compound	symmetry	system	theory	remark	result
IrF₆/SiCl₄/H₂ thermal ALD process for IrSi on Si-terminated IrSi(011) (b < a < c)	-	doses: 10 Pa for 2 s then 100 Pa for 10 s then 100 Pa for 10 s, with 5 s purges	a mean-field microkinetic model on optB88-vdW//rev-vdW-DF2 (worse than guessing on published processes)	this model missed its lab check; saturation is unsure, as dense layers rebuild the surface; no growth of IrSi; that may be false, as this functional puts deposition too far uphill	net Ir GPC at 100 °C 0.00 atoms/nm²; net Si GPC at 100 °C 0.00 atoms/nm²; net Ir GPC at 200 °C 0.073 atoms/nm²; net Si GPC at 200 °C 0.00 atoms/nm²
gas-phase TS for protolytic formation of Ti(CH₃O)Cl₃ from TiCl₄ and CH₃OH with release of HCl	-	on the S = 0 spin surface	ωB97X-D3(BJ)	-	r_H–Cl (forming bond) 1.48 Å; forming-bond H-Cl Mayer BO 0.60
zinc-blende InP	F4̄3m	As_{In}	DFT-HSE06	-	nearest-neighbor As-P distance (charge state +2) 2.38 Å; As off-site displacement, q = +2 0.00 Å
adsorbed layer of ethylbenzene (PhEt) molecules on the (321) face of Mo	-	1.67 nm² cell, PhEt: ethylbenzene	rev-vdW-DF2	not checked against measurements; a forced packing, past saturation	average adsorption energy per adsorbate at a coverage of 3.0 nm⁻² (negative if bound) -1.59 eV
perovskite LaScO3	-	(001) film at +2% biaxial strain, space group P21/m, pseudocubic axes a ≤ b, single domain at 0 K and fixed strain	DFT (LDA)	not checked against measurements	mean static relative permittivity 33.8; static k value in the film thickness direction 28.0; εs along a 35.9; total (electronic + ionic) dielectric constant along b 37.4; total (ionic + electronic) dielectric constant in the c direction 28.0
isolated Sc⁰–Xe⁰ atom pair	-	lowest-lying state found, classical elastic scattering, repulsive part of the interaction, vs. relative kinetic energy	scalar-relativistic ωB97M-V	not checked against measurements	MTCS at 100 eV 5.16 Å²; MTCS at 300 eV 3.02 Å²; MTCS at 1000 eV 1.49 Å²; MTCS at 3000 eV 0.749 Å²
one Sr atom on a free-standing pristine MoTe₂ monolayer with the trigonal prismatic 1H structure	-	-	RPBE on r2SCAN+rVV10 geometries	the same calculation in r2SCAN+rVV10 missed its lab check	binding energy at the global-minimum site with respect to the free atom, positive if bound 0.42 eV; saddle-point energy for passing through, measured from the free-atom limit 2.71 eV
tetragonal PbTiO₃	-	Coᵢ, dopant-favourable growth limit, μ_Co − μ_Co(elemental) = 0 eV	r2SCAN with HSE06 band edges + a hydrogenic model with r2SCAN's band mass	a lower state may be missing; not checked against measurements	defect formation energy ΔHD,q (q = 0, EF = EV) 2.73 eV